According to r²SCAN, In(Pb) (site 1 of 6) in trigonal Pb6SSe2Te3 (P3m1) (1 in 18) has a substitution energy E_sub of 0.70 eV.